Calculated properties

crystal	symmetry	theory	B_0 [GPa]
gold barium arsenide AuBaAs	P6̄m2, no. 187	PBEsol	60
ordered Ga₀.₇₅Al₀.₂₅Sb	P4̄m2, no. 115	PBEsol	53